SrMg2V2O8 [I41cd] was studied in r2SCAN meta-GGA, where its 11 component of the elastic stiffness tensor in Voigt notation equals 162 GPa, its 12 component of the elastic stiffness tensor in Voigt notation equals 64.0 GPa, its 13 component of the elastic stiffness tensor in Voigt notation equals 55.3 GPa, its 33 component of the elastic stiffness tensor in Voigt notation equals 145 GPa, its 44 component of the elastic stiffness tensor in Voigt notation equals 57.8 GPa and its 66 component of the elastic stiffness tensor in Voigt notation equals 45.5 GPa.